CaCo$_{2}$Si$_{2}$ (I4/mmm) by PBEsol+DMFT → largest persistent d-electron local moment in the paramagnet 0.065 Bohr magnetons, largest instantaneous d-shell magnetic moment 1.349 Bohr magnetons, quasi-particle mass in units of the bare band mass 1.208
W4Rh (I4/m), on the lattice of W4Ag by PBEsol+DMFT → largest persistent d-electron local moment in the paramagnet 0.141 Bohr magnetons, largest instantaneous d-shell magnetic moment 1.296 Bohr magnetons, quasi-particle mass in units of the bare band mass 1.056
TiMoS$_{4}$ (Pm) by PBEsol+DMFT → largest persistent d-electron local moment in the paramagnet 0.261 Bohr magnetons, largest instantaneous d-shell magnetic moment 1.760 Bohr magnetons, quasi-particle mass in units of the bare band mass 1.146
Nb$_{3}$Mo$_{3}$Al$_{2}$ (R32), lattice parameters set to W$_{3}$Mo$_{3}$Al$_{2}$ values by PBEsol+DMFT → largest persistent d-electron local moment in the paramagnet 0.138 Bohr magnetons, largest instantaneous d-shell magnetic moment 1.753 Bohr magnetons, quasi-particle mass in units of the bare band mass 1.109
corundum V2O3 (R-3c), -2% biaxial strain in the (10-10) plane by PBEsol+DMFT → largest persistent d-electron local moment in the paramagnet 1.044 Bohr magnetons, largest instantaneous d-shell magnetic moment 1.868 Bohr magnetons, quasi-particle mass in units of the bare band mass 2.893
C54-TiSi$_{2}$, biaxially strained by -2.4% in the (001) plane by PBEsol+DMFT → largest persistent d-electron local moment in the paramagnet 0.086 Bohr magnetons, largest instantaneous d-shell magnetic moment 1.642 Bohr magnetons, quasi-particle mass in units of the bare band mass 1.093
Fe$_{4}$HfSi$_{3}$ (P4/mmm), biaxially strained by -2% in the (001) plane by PBEsol+DMFT → largest persistent d-electron local moment in the paramagnet 0.125 Bohr magnetons, largest instantaneous d-shell magnetic moment 1.588 Bohr magnetons, quasi-particle mass in units of the bare band mass 1.328
Hf$_{2}$TiMnAl$_{3}$ (P6mm), uniaxial ε_[11$\bar{2}$0] = +2%, ε$_{⊥}$ = 0 by PBEsol+DMFT → largest persistent d-electron local moment in the paramagnet 2.197 Bohr magnetons, largest instantaneous d-shell magnetic moment 2.857 Bohr magnetons
LuNbO4 (Pban) by PBEsol+DMFT → largest persistent d-electron local moment in the paramagnet 0.026 Bohr magnetons, largest instantaneous d-shell magnetic moment 1.371 Bohr magnetons
Sr$_{2}$MnI$_{6}$ (P$\bar{3}$1m) by PBEsol+DMFT → largest persistent d-electron local moment in the paramagnet 4.880 Bohr magnetons, largest instantaneous d-shell magnetic moment 4.892 Bohr magnetons
SrFe$_{2}$Sb$_{2}$ (P$\bar{3}$m1), lattice parameters set to SrMn$_{2}$Sb$_{2}$ values by PBEsol+DMFT → largest persistent d-electron local moment in the paramagnet 2.457 Bohr magnetons, largest instantaneous d-shell magnetic moment 2.688 Bohr magnetons
PdPtSb$_{2}$ (P$\bar{3}$m1) by PBEsol+DMFT → largest persistent d-electron local moment in the paramagnet 0.020 Bohr magnetons, largest instantaneous d-shell magnetic moment 0.712 Bohr magnetons, quasi-particle mass in units of the bare band mass 1.010